Simulation summary

O atom loss from gas-phase WO₂(NH₂)₂⁻ to give WO(NH₂)₂⁻ was studied in ωB97M-V//ωB97X-D3(BJ) (remark: not checked against measurements), where its fragmentation energy at 0 K equals 7.23 eV.
Within optB88-vdW//rev-vdW-DF2, the reaction Mo((CH3)3CN)2(N(CH3)2)2* → Mo((CH3)3CN)2(CH3NCH2)(N(CH3)2)* + H* on Mo(110) precovered with 4.6 H per nm² (cell cross-section 1.75 nm^2) (remark: the same calculation in rev-vdW-DF2 missed its lab check on clean surfaces' barriers) is found to have an energy barrier for the surface reaction from the adsorbed initial state of 0.45 eV, an apparent activation barrier, referenced to the gas-phase reactant of -4.17 eV and a ΔETS relative to the clean surface (gas-phase reference for both) of 0.03 eV.
Within r²SCAN-D4/SMD//B3LYP-D4 with 12 explicit outer waters, the aqueous equilibrium [MoO2(C2O4)(OH)(H2O)]⁻ ⇌ [MoO3(C2O4)(H2O)]²⁻ + H⁺ (ligand, in any protonation state: oxalate) (remark: the same calculation in ωB97M-V/SMD missed its lab check; the method's mean absolute error on like measurements is 2.6 log units) is found to have a −log Ka at 25 °C of 1.0.
The reaction Hf* + 4 F* + 2 Hacac(g) → Hf vacancy + HfF2(acac)2(g) + 2 HF(g) at a top Hf atom (originally bonded to 6 F) on amorphous HfF₄ (1.39 nm^2 surface supercell) was studied in r²SCAN+rVV10 (remark: this method missed its lab check on which materials etch; one site of one small amorphous model), where its overall ΔE per removed atom equals 2.42 eV.
Within HSE06 on r²SCAN geometries, a Ga atom (neighbours O at 1.83, 1.85 and 1.90 Å; nearest metal Ga at 3.10 Å; 1.89 Å from the defect) with the most spin in its sphere at an O vacancy (charge +1; the missing O was bonded to 3 Ga; nearest metals Ga at 1.9 Å, Ga at 1.9 Å, Ga at 2.1 Å, Ga at 3.5 Å and Ga at 3.6 Å) in a-InGaZnO (In:Ga:Zn = 1:3:2) (remark: not checked against measurements; a learned potential made the glass; this method's Ga and In couplings were 30 to 70% too small in two measured radicals; the isotropic part lacks core polarization; this form is never the stable one in HSE06) is found to have a ⁶⁹Ga isotropic HFC constant of 3038 MHz, a ⁶⁹Ga hyperfine tensor principal component with the smallest absolute value of 2958 MHz, a principal ⁶⁹Ga hyperfine coupling constant of intermediate magnitude of 2958 MHz and a largest-magnitude principal value of the ⁶⁹Ga hyperfine tensor of 3198 MHz.
Within ωB97M-V//ωB97X-D3(BJ), the gas-phase dissociation Pt(MeCp)Me3⁻ (rearranged) → Pt(MeCp)Me2⁻ + CH3 (remark: not checked against measurements) is found to have a fragmentation energy at 0 K of 0.87 eV.
Within LDA on r²SCAN geometries, the intrinsic stacking fault (ISF) on (111) in cubic Pt (platinum) (Fm3̄m, No. 225) (compressed by 3% perpendicular to the plane, with the work term for that constant stress included) (remark: not checked against measurements) is found to have a fault energy per unit area of 419 mJ/m².
Within r²SCAN+rVV10, the reaction Si-C + NH3 → Si-NH2 + H-C of one molecule with one Si-C bond in a-SiCN:H with 39 at.% H (modeled as Si₃₆N₂₂C₂₈H₅₄) (activated complex formed at one 1.9 Å bond taken as typical, where the attacked silicon bonds to 1 N and 3 C and the departing carbon to 1 H and 3 Si, making angles of 104°, 110° and 121° with the bond) (remark: the glass is a bond-switching model) is found to have an atoms-in-molecules (AIM) charge on the Si undergoing attack of 2.88 e, an atoms-in-molecules (AIM) net charge of the leaving carbon of -1.78 e, a Bader charge q of the N from the incoming molecule of -1.53 e and a Bader charge on the transferred H atom of 0.24 e.
Within r²SCAN-D4//PBE0-D3(BJ), the gas-phase reaction HfCp2(NMe2)2 → HfCp2H(NMe2) + MeN=CH2 (remark: not checked against measurements) is found to have a ΔH_298K for the reaction of 154.4 kJ mol⁻¹.
Within rev-vdW-DF2, oxygen adatom on the clean TiC (100) surface (adsorbate loading of 0.82 per nm²) is found to have a length of the shortest adsorbate-to-surface O-Ti bond of 2.11 Å.
Within r²SCAN-D4//PBE0-D3(BJ), the gas-phase reaction Al(CH2CHCH2)(CH3)2 → AlH(CH3)2 + CH2CCH2 (remark: the same calculation in ωB97M-V missed its lab check on main-group barriers; the saddle lies below the separated products; a bond opens before this saddle, over an unknown barrier) is found to have a ΔH‡_298 (single step) of 172.9 kJ mol⁻¹.
Within r²SCAN with a full core hole, an O atom (neighbours In at 2.08 Å (which has 5 O), In at 2.17 Å (5 O), In at 2.31 Å (6 O), In at 2.42 Å (6 O); 2.47 Å from the defect) at an O vacancy (charge +2; the missing O was bonded to 4 In; nearest metals In at 2.3 Å, In at 2.4 Å, In at 2.4 Å, In at 2.8 Å and In at 3.4 Å) in a-InGaZnO (In:Ga:Zn = 10:1:1) (convolved with a 1 eV broadening function, energies calibrated on the observed peak of ZnO) (remark: such values missed their lab check; a learned potential made the glass) is found to have a X-ray absorption onset E_onset at the O K edge (0.25 Mb criterion) of 530.56 eV, a center of gravity of the O K-edge absorption from 528 to 548 eV of 538.38 eV, an energy of the 1st of 4 peaks in the oxygen K-edge X-ray absorption spectrum of 533.7 eV, an O K-edge XAS peak position (peak 2 of 4) of 538.5 eV, an energy of the 3rd of 4 absorption maxima at the oxygen K edge of 541.8 eV and an E_peak (O K-edge XAS, peak 4 of 4) of 546.9 eV.
Within DFT (PBEsol), Y-doped wurtzite AlN with Y on 16.7% of cation sites, filling adjacent (0001) planes one after another (stress-free conditions, Al₄₀Y₈N₄₈ computational cell, 48 formula units reversing polarization by the lowest-barrier unconstrained path located) (remark: not checked against measurements) is found to have a switching barrier Eb of 52.2 meV per formula unit.
The reaction [C2H5S]* + HfCl4 → Cl* + [C2H5S]HfCl3* at a full inhibitor layer of diethyl sulfide (bound by Et2S → C2H5S* + C2H5*; 2.7 per nm²) on bare W(110) (1.48 nm² cell, gas at 10 Pa) was studied in transition-state theory on optB88-vdW//r²SCAN+rVV10 (remark: not checked against measurements; an unconfirmed saddle; the product can fall back, so it assumes a further step that takes 1 s; the separated products may be too high; with estimated vibrations), where its common logarithm of the net per-site reaction rate in s⁻¹ at 150 °C, competition from other reactions ignored equals -8.6, its common logarithm of the net per-site reaction rate in s⁻¹ at 250 °C, competition from other reactions ignored equals -9.6 and its common logarithm of the net per-site reaction rate in s⁻¹ at 350 °C, competition from other reactions ignored equals -10.3.
An In atom (bonded to 5 O; to 6 O without the defect; 2.30 Å from the defect) at an O vacancy (charge +2; the missing O was bonded to 1 In and 2 Ga; nearest metals Ga at 2.2 Å, In at 2.3 Å, Ga at 2.4 Å, Ga at 3.4 Å and Zn at 3.5 Å) in a-InGaZnO (In:Ga:Zn = 2:3:1) was studied in r2SCAN meta-GGA (remark: such values missed their lab check, which had only other elements; a learned potential made the glass), where its ¹¹⁵In quadrupolar coupling constant C_Q equals 294 MHz and its quadrupolar asymmetry parameter ηQ equals 0.44.
the aqueous cleavage of the Si-O bond of SiF-O at a corner of the cage Si4O6, whose other corners bear H (a cluster model of SiO2) by acid hydrolysis with H3O⁺ (associative pathway, second alternative to the lowest one located, 3 additional explicit waters, etchant concentration 1 mol/L) was studied in r²SCAN-D4/SMD//B3LYP-D4 (remark: this method missed its lab check; probably too high, as the hydronium must stay beside the bond), where its activation free energy at 25 °C (largest rise from the reactants or any earlier minimum) equals 59.9 kJ mol⁻¹.
A pair of substitutional Ti and P atoms on the Al sublattice of cubic Al (aluminum) (Fm3̄m, No. 225) (supercell of 108 sites, pair distance 4.18 Å, ideal sites 3.99 Å apart, 4 shared host neighbours) was studied in r2SCAN meta-GGA, where its relaxation volume change ΔV_rel on pairing equals -0.2 Å³, its largest displacement among the host lattice atoms equals 0.03 Å, its Bader charge on Ti equals 0.92 e, its minimum Ti-Al distance equals 2.79 Å, its off-centre shift of titanium relative to its lattice site equals 0.01 Å and its Bader charge on P equals -1.92 e.
Within DFT (PBEsol), Lu-doped wurtzite AlN with Lu on 33.3% of cation sites ((0001) thin film, -1% epitaxial strain, one Al₃₂Lu₁₆N₄₈ SQS supercell, lowest unconstrained path found for ferroelectric switching of 48 f.u.) (remark: not checked against measurements) is found to have a switching barrier Eb of 52.8 meV per formula unit.
The reaction SiH2Cl2(g) → SiHCl2* + H* (dissociative adsorption) at the two atoms of one dimer (bare Ge and bare Ge) on clean Ge0.875Sn0.125(001)-2×1, strained to the lattice of Ge (−1.9%) (2.56 nm² cell) was studied in r²SCAN+rVV10 (remark: not checked against measurements; one random arrangement of the alloy), where its ΔE_ads before reaction (negative if bound) equals -0.41 eV and its overall reaction energy, from the separated reactants to the product equals -1.65 eV.
Within RPBE//rev-vdW-DF2, the dissociation of cyclo[CH₂CH₂CH₂CH₂CH₂CH₂CH₂CH₂]* into cyclo[CH₂CH₂CH₂CH₂CH₂CH₂CH₂CH]* and H* on the Si-terminated IrSi(011) surface (axes b < a < c) (remark: not checked against measurements) is found to have a ΔrE for separately adsorbed species of -0.20 eV.
Within r²SCAN on r²SCAN+rVV10 geometries, a Cl atom (in Cl3Zr; bonded to Zr) of the adsorbed product of the step O-H* + ZrCl4 → O-ZrCl3* + HCl on hydroxylated m-HfO₂(1̄11) with terminal and bridging OH coverages of 2.3 and 2.3 nm⁻² (coverage = 0.76/nm2) (remark: the product may have lower forms) is found to have a Bader atomic charge q(Cl) in the electronic ground state of -0.64 e, a final-state Bader charge of Cl, including the core-hole charge of 0.09 e and an extra electrons in the adsorbate's Bader volumes with the core hole relative to the ground state (overestimate of charge transfer) of 0.24.
A C atom (bonded to H, 2 C and Mg; C-C 1.42 Å, C-Mg 2.32 Å; one of 4 alike) of gaseous bis(ethylcyclopentadienyl)magnesium (Mg(EtCp)2) (isolated molecule) was studied in PBEsol ΔSCF on r²SCAN+rVV10 geometries (remark: its lab check passed, but lacked some of these elements), where its binding energy Eb of the carbon 1s level with respect to the vacuum level on a scale anchored to one measured peak equals 289.74 eV and its shift in C 1s core ionisation energy relative to carbon attached to 4 H in CH₄ gas equals -1.10 eV.
the dissociation of Al(N(CH₃)₂)F₂* into Al(N(CH₃)₂)F* and F* on Al-terminated RuAl(100) was studied in rev-vdW-DF2 (remark: this method puts whole depositions too far uphill), where its ΔrE for separately adsorbed species equals 0.69 eV.
Within ωB97M(2)//PBE0-D3(BJ), the gas-phase reaction [GaH2(OiPr)]2 → 2 GaH2(OiPr) (remark: not checked against measurements) is found to have a reaction enthalpy for dissociation at 298 K of 194.3 kJ mol⁻¹.